Calculated properties

C40 TaSi2 (P6422) / DFT (r2SCAN) / heat of formation -0.5 eV atom⁻¹ [experiment: formation enthalpy -119.2 kJ/mol (298 K)]
Hg2SiSe4 (I-42m, No. 121) / hybrid DFT (HSE06) / heat of formation -0.4 eV atom⁻¹
Cu2HgO4 (C2/m, No. 12) / DFT (r2SCAN) / heat of formation -0.5 eV atom⁻¹
BaTiTeO6 (P312, No. 149) / DFT (r2SCAN) / heat of formation -2.5 eV atom⁻¹
SRO327 (Sr3Ru2O7) (I4/mmm, No. 139) / DFT (r2SCAN) / heat of formation -2.2 eV atom⁻¹
Ca3YPt4 (Pm, No. 6) / DFT (r2SCAN) / heat of formation -1.1 eV atom⁻¹
TiTa3C4 (Pm-3m, No. 221) / DFT (r2SCAN) / heat of formation -0.8 eV atom⁻¹
Pa2Pt (Fmmm, No. 69) / DFT (r2SCAN) / heat of formation -0.6 eV atom⁻¹
La3ZrO (Pm-3m, No. 221) / r2SCAN+rVV10 / heat of formation -1.2 eV atom⁻¹
SrScSi4N7 (P63mc, No. 186) / DFT (r2SCAN) / heat of formation -1.5 eV atom⁻¹
BaB2Se6 (Cmce) / DFT (r2SCAN) / heat of formation -0.7 eV atom⁻¹
Hf2Hg (I4/mmm) / DFT (r2SCAN) / heat of formation -0.2 eV atom⁻¹
Ca4GaSi3 (Pmm2) / r2SCAN+rVV10 / heat of formation -0.6 eV atom⁻¹
ScPdIn (P-62m) / DFT (r2SCAN) / heat of formation -0.8 eV atom⁻¹
Cu2CdSiSe3S (Pmn21, No. 31) / hybrid DFT (HSE06) / heat of formation -0.6 eV atom⁻¹
CuMgInTe3 (Cc, No. 9) / hybrid DFT (HSE06) / heat of formation -0.6 eV atom⁻¹